Computed values

[RPBE//r2SCAN+rVV10] silicon (100) surface, initially bare with p(2×2) buckled dimers, with 13.5 × 10¹⁴ Br atoms/cm² adsorbed, removal of one surface atom as SiBr4(g), 1.18 nm² cell (remark: not checked against measurements; a rebuilt layer, which a real surface needn't reach; an upper bound): ΔE_removal at the most favorable site found, with any ligands drawn from the surface = -0.49 eV